Within r2SCAN meta-GGA, Al5BP6 (Cm, no. 8) is found to have a hole effective mass mh* harmonically averaged over directions of 0.353 mₑ.
Within DFT (PBE), C4SiSn3 (P-43m, no. 215) (+0.75% isotropic strain within the (001) plane) is found to have a cell volume per atom of 15 A^3/atom.
BGdPd3 (Pm-3m, no. 221) was studied in revPBE, where its calculated bandgap equals 0.0 eV.
zinc blende gallium phosphide (under an applied pressure of 3 GPa) was studied in DFT-LDA, where its hole effective mass mh* harmonically averaged over directions equals 0.217 mₑ. Experiment gives GaP (cubic, F-43m) at ambient pressure a hole mass of 0.6 m_e.
bismuth antimonide (P63mc, no. 186) was studied in DFT (PBE) (remark: doubtful), where its near-Fermi-level density of states (DOS, window half-width ≈ 0.2 eV) equals 0.293 states/eV per atom.
Al3As2P (P3m1, no. 156) was studied in PBE+D3(BJ), where its hole effective mass mh* harmonically averaged over directions equals 0.273 mₑ.
Si4Ti3Zr (P21/m, no. 11) was studied in TPSS (remark: doubtful: the average over energy may be far from the value at the Fermi level itself, and can even change the other way), where its near-Fermi-level density of states (DOS, window half-width ≈ 0.4 eV) equals 0.387 states/eV per atom.
Ba2BiNbO6 (P4/mmm) (at 4 GPa) was studied in DFT (PBEsol), where its cell volume per atom equals 15 A^3/atom.
AlGaInSb3 (Cm, no. 8) was studied in DFT (PBEsol), where its calculated bandgap equals 0.3 eV.
Within PBE+D3(BJ), As2GaIn2P (I-4m2, no. 119) is found to have a heat of formation of -0.2 eV per atom.
GeSi4C4Sn (P3m1) was studied in SCAN, where its near-Fermi-level density of states (DOS, window half-width ≈ 0.2 eV) equals 0.123 states/eV per atom.
Within DFT-LDA, FeP2S6V (C2, no. 5) (+2% biaxial strain in (001), no Poisson relaxation) is found to have a largest local magnetic moment (spin contribution) of 3.017 μB.
Within r2SCAN meta-GGA, rutile (titanium dioxide) (-0.75% isotropic strain within the (001) plane) is found to have a calculated bandgap of 2.2 eV. Experimentally, unstrained TiO2 (rutile, P42/mnm) has a band gap of 3.0 eV.
Within r2SCAN meta-GGA, PdNiGe2 (Pmn21) (+1.5% biaxial strain in the (001) plane) is found to have a cell volume per atom of 15 A^3/atom.
PbSSeSn (Pmm2, no. 25) (sheared by +1.5% between the [010] and [100] axes) was studied in SevenNet-l3i5 (machine-learned potential), where its strain energy equals 0.227 meV/atom and its shear component of the stress tensor equals 0.174 GPa.
Within SevenNet-l3i5 (machine-learned potential), GeSi7 (P-43m, no. 215) (at the lattice parameters of SnSi7) is found to have a K0 of 65 GPa.